DFT results

Formula & System & Theory & Remark & Result \\
\hline
amorphous SiO$_{2}$ with a surface OH concentration of 4.1 × 10¹⁴ cm⁻² & etch step (*O)2SiF2 + NH3(g) → (*O)SiF2(NH2) + *OH (NH3 breaking the Si-O back bond; once the site has reacted with 1 HF), cleavage of the 1.59 Å bond of the Si initially coordinated by F at 1.57 and 1.58 Å and O at 1.59 and 1.61 Å, cell area 1.45 nm² & RPBE//r2SCAN+rVV10 & r2SCAN+rVV10 missed its lab check on barriers; a higher saddle may lie on the way; one patch of a glass that a learned potential made; one site of one small amorphous model; other bonds change too; the saddle covers only part of the step; the surface is metastable, as it has a lower form & ΔE‡ relative to the adsorbed reactants 1.41 eV; TS energy relative to isolated reactants 1.07 eV; backward activation energy E$_{a}$,b 0.75 eV \\
GaN(0001) with co-adsorbed H on surrounding sites & reaction C2H5* + H* → C2H6(g) (recombinative desorption) at two neighbouring top atoms (Ga-C2H5 and Ga-H), H adatoms at 0.75 per surface atom, 1.05 nm² cell & rev-vdW-DF2//r2SCAN+rVV10 & r2SCAN+rVV10 missed its lab check on barriers & activation barrier 2.24 eV; barrier for the back reaction of the adsorbed products 0.60 eV \\
Si(111) with every top Si atom bearing a single H & etch step (*Si)GeHF2 + H2O(g) → *SiH + GeHF2(OH)(g) (H2O breaking the last Ge-Si back bond), simulation cell with a 1.15 nm² cross-section parallel to the surface & ωB97M-V//r2SCAN+rVV10 & r2SCAN+rVV10 missed its lab check on barriers & intrinsic barrier from the adsorbed state 2.15 eV; transition state energy with respect to the separated reactants 1.86 eV; E$_{TS}$ − E$_{products}$(ads) 1.95 eV; max_(i<j) (E$_{j}$ − E$_{i}$) along the reaction path, including desorption 2.15 eV \\
amorphous Al$_{2}$O$_{3}$ (7.2 OH/nm²) after the reaction Ru(dmbd)(CO)$_{3}$ → Ru(dmbd)(CO)$_{2}$* + CO & reaction Ru(dmbd)(CO)2* + H2 → RuH(CO)2(dmbd·H)*, cell footprint 1.11 nm² & HSE06-D3(BJ)//r2SCAN+rVV10 & not checked against measurements; a higher saddle may lie on the way; an unconfirmed saddle; one patch of a glass that a learned potential made; the slab has a lower form & transition-state energy relative to the adsorbed state 0.95 eV; E$_{TS}$ relative to the separated reactants 0.83 eV \\